Simulation summary

Formula	Symmetry	Method	ρ [g cm⁻³]	Energy above the convex hull of competing phases [meV atom⁻¹]
BeMg31Se31S	Cm	HSEsol	3.30	40